HfO2 with the monoclinic P21/c structure and 12.5% cationic substitution by Te, σ = 0, single SQS configuration, Hf28Te4O64
functional: HSE06 hybrid DFT
mean static permittivity (at fixed strain): 21.0
lowest principal static permittivity (at fixed strain): 17.3
middle principal static permittivity (at fixed strain): 21.2
highest principal static permittivity (at fixed strain): 24.7